Computed values

Calculations on Mg substituting for Rh at the Σ3 (111)[11̄0] symmetric tilt grain boundary in RhAl with the CsCl structure (one solute atom per 0.61 nm²) with PBEsol (remark: not checked against measurements; the fracture surfaces are metastable) yield a Rice-Wang change in the work of separation per solute atom (negative if embrittling) (solute at its most stable site on either fracture surface) of -1.66 eV.

With HISS, we obtain for a-In-Ge-O (In:Ge = 5:1) containing an H_i defect (remark: a learned potential made the glass; not checked against measurements; in r2SCAN it would probably ionise first at some sites) a standard deviation over sites of the lowest single-hop barrier (charge -1, H moves among the metals) of 0.36 eV.

With RPBE, we obtain for one W adatom at the A step of Zn(0001), the step with a square microfacet (remark: the same calculation in r2SCAN+rVV10 missed its lab check on barriers; the adatom is metastable, as it's lower once it enters or rearranges the surface; the adatom is partly embedded, or the surface buckles under it; probably depends on the cell's size) a hopping barrier along the step's foot of 1.161 eV.

Calculations on a Si vacancy with added 3 H (charge -1; 3.3 Å into the Si from the interface; nearest its centre are H at 1.1 Å, H at 1.1 Å and H at 1.1 Å) in a stack of SiO₂/Si(001) (model 3) with PBEsol on HSE06 geometries (remark: atoms' shifts narrowly missed their lab check; one small model of the interface) yield an initial-state O 1s binding-energy shift caused by the defect (one atom 4.2 Å from the defect's centre) of -0.26 eV, an initial-state O 1s binding-energy shift caused by the defect (one atom 4.5 Å from the defect's centre) of -0.25 eV and an initial-state Si 2p binding-energy shift caused by the defect (mean over 2 atoms 4.7 Å from the defect's centre) of -0.30 eV.

With r2SCAN, we obtain for interstitial oxygen complexed with a gallium-on-zinc antisite defect in InGaZnO₄ (space group P2/m, No. 10) (with its cations ordered, net spin 1 μB at charge 0 and 0 μB at charge -1) (remark: one charge is never the lowest (negative U); this method missed its lab check) a transition level above valence band (0/-1) of 0.90 eV and a transition level below conduction band (0/-1) of 0.90 eV.

With r2SCAN, we obtain for the complex of substitutional Cl_Mo with off-centre F_Mo in Mo (space group Im3̄m, No. 229) (108-site supercell) (remark: the two sharing one site, which wasn't tried, may be lower) a Cl-F distance (in the most stable configuration found) of 2.41 Å.

With HSE06-D3//r²SCAN+rVV10, we obtain for iPrOH adsorbed on bare bixbyite In2O3(111) (coverage 0.56 per nm², intact) an adsorption energy (negative if bound) of -1.27 eV.

With r²SCAN+rVV10, we obtain for the reaction WF6 → WF5* + F* (dissociative adsorption) on bare Au(111) (1.16 nm² cell) (remark: a structure isn't fully relaxed) a zero-point correction to the reaction energy (from the separated reactants to the product) of -0.04 eV.

With r²SCAN-D4//ωB97X-D3(BJ), we obtain for the gas-phase dissociative ionization e⁻ + BMe3(NHMe2) → BMe2(NHMe2)⁺ + CH3 + 2 e⁻ (remark: not checked against measurements) a thermochemical threshold energy at 0 K of 8.09 eV.

Calculations on a Ga atom (bonded to 4 O; 3.14 Å from the defect) at an O vacancy (charge 0; the missing O was bonded to 3 Ga; nearest metals Ga at 1.5 Å, Ga at 1.6 Å, Ga at 2.2 Å, Ga at 3.1 Å and Zn at 3.5 Å) in a-GaZnO (Ga:Zn = 5:1) with r2SCAN (remark: such values missed their lab check; a learned potential made the glass) yield a quadrupole coupling C_Q of ⁷¹Ga of 9.7 MHz and a field-gradient asymmetry η of 0.62.

Calculations on N adsorbed on clean Si(100)-p(2×2) with tilted dimers, 1.7 atoms/nm² (1.18 nm² cell) with rev-vdW-DF2//r²SCAN+rVV10 (remark: a rebuilt layer, which a real surface needn't reach; r2SCAN+rVV10 missed its lab check on level shifts) yield a shift of the vacuum level from the unmodified surface (against the potential deep in the slab) of -0.07 eV.

Calculations on the reaction RuH2(PF3)4(g) + 3/2 [Al(CH3)2Cl]2(g) + 1/2 H2(g) → RuAl(s) + 2 Al(CH3)3(g) + 4 PF3(g) + 3 HCl(g) with optB88-vdW//rev-vdW-DF2 (remark: this method missed its lab check, putting depositions too far uphill) yield a reaction free energy with each gas at 1 bar (400 °C) of -0.08 eV.

With r²SCAN+rVV10 on rev-vdW-DF2 geometries, we obtain for an ordered monolayer of the alcohol C18H38O (R-OH → RO* + H*, R = octadecyl, H* on a surface anion) on bare TiO₂(110) in the rutile structure (remark: not checked against measurements; sensitive to the slab's thickness; a small difference, which magnifies errors; at one density or more, not every molecule is bonded to the surface; at one density or more, protons moved, so the layer isn't quite the equation's product) a reaction energy per added molecule (on going from 3.49 to 5.23 per nm², negative if favourable) of -1.5 eV.

With r²SCAN with a full core hole, we obtain for an O atom (neighbours Ga at 1.82 Å (which has 5 O), In at 2.15 Å (6 O), In at 2.30 Å (6 O), In at 2.53 Å (6 O)) in amorphous 2:1:1 indium-gallium-zinc oxide (defect-free, quenched sample 8, 1 eV broadening, energy scale calibrated to ZnO's measured peak) (remark: such values missed their lab check; a learned potential made the glass) an onset of the O K-edge absorption (where the cross-section reaches 0.25 Mb) of 531.94 eV, a centroid of the O K-edge absorption (over 528 to 548 eV) of 538.55 eV, a peak energy of the O K-edge absorption (1st of 3 peaks) of 533.5 eV, a peak energy of the O K-edge absorption (2nd of 3 peaks) of 538.5 eV and a peak energy of the O K-edge absorption (3rd of 3 peaks) of 545.5 eV.

With r2SCAN, we obtain for bulk ZnTe (F-43m) in which 1.56% of the zinc sites are occupied by lithium (impurity density 2.8×10²⁰ cm⁻³) (periodic array of neutral dopants, at the undoped r2SCAN+rVV10 lattice, no spin-orbit coupling) (remark: the same calculation in HSE06 missed its lab check) a rise of the absorption edge of 0.201 eV, an optical effective mass of the holes of 0.524 m_e and a unscreened plasma energy of 0.855 eV.

With transition-state theory on ωB97M-V//r²SCAN+rVV10 with a CCSD(T) cluster correction, we obtain for the reaction O-Sb(OEt)2* + H2O + H2O → O-Sb(OH)(OEt)* + EtOH + H2O (co-reactant's ligand exchange; following O-H* + Sb(OEt)3 → O-Sb(OEt)2* + EtOH; the grafted Sb is bonded to one O of the surface) on OH-terminated α-cristobalite SiO₂(101), 4.9 single SiOH/nm² (1.63 nm² cell) (remark: r2SCAN+rVV10 missed its lab check on barriers; the products lie above the transition state) a log10 of the rate constant of crossing the barrier in s⁻¹ (from the adsorbed state, 100 °C) of 0.1, a log10 of the rate constant of crossing the barrier in s⁻¹ (from the adsorbed state, 200 °C) of 2.6, a log10 of the rate constant of crossing the barrier in s⁻¹ (from the adsorbed state, 300 °C) of 4.1 and a log10 of the rate constant of crossing the barrier in s⁻¹ (from the adsorbed state, 400 °C) of 5.3.